{"compound": "Sc₂InN₃", "space_group": "P2₁/m, No. 11", "method": "GGA-PBEsol", "minimum distance between any two atoms [angstrom]": 2.188}
{"compound": "TiMoAl₄", "space_group": "P2/m, No. 10", "method": "GGA-PBE", "minimum distance between any two atoms [angstrom]": 2.629}
{"compound": "Ge₇C", "space_group": "Cm, No. 8", "method": "GGA-PBEsol", "minimum distance between any two atoms [angstrom]": 1.997}
{"compound": "Ni₂Cu₃", "space_group": "C2/m, No. 12", "method": "GGA-PBEsol", "minimum distance between any two atoms [angstrom]": 2.440}
{"compound": "Pt₃Ag₂", "space_group": "C2/m, No. 12", "method": "r²SCAN", "minimum distance between any two atoms [angstrom]": 2.774}
{"compound": "KSbSe₂", "space_group": "P2/c, No. 13", "method": "GGA-PBE", "minimum distance between any two atoms [angstrom]": 2.602}
{"compound": "thortveitite (Sc2Si2O7)", "space_group": "C2/m", "method": "GGA-PBEsol", "minimum distance between any two atoms [angstrom]": 1.627}
{"compound": "Sc₃In₂AlN₆", "space_group": "C2/m, No. 12", "method": "GGA-PBE", "minimum distance between any two atoms [angstrom]": 2.141}
{"compound": "ordered Hf₀.₅Ti₀.₅O₂", "space_group": "C2/m, No. 12", "method": "GGA-PBEsol", "minimum distance between any two atoms [angstrom]": 1.876}
{"compound": "ordered In₀.₂₅Ga₀.₅Al₀.₂₅P", "space_group": "Cm, No. 8", "method": "GGA-PBE", "minimum distance between any two atoms [angstrom]": 2.360}
{"compound": "ordered Ga₀.₅Al₀.₅As", "space_group": "Cm, No. 8", "method": "GGA-PBEsol", "minimum distance between any two atoms [angstrom]": 2.459}
{"compound": "ordered Ga₀.₇₅Al₀.₂₅As₀.₇₅Sb₀.₂₅", "space_group": "Cm, No. 8", "method": "GGA-PBEsol", "minimum distance between any two atoms [angstrom]": 2.446}